DFT results

AgAu3Hg4SeS3 in P1 | SOGGA (remark: doubtful: it includes the strain energy of another functional's geometry) | enthalpy of mixing ΔH_mix from the P-1 end members AgAu3Hg4S4 and AgAu3Hg4Se4 1.221 meV per atom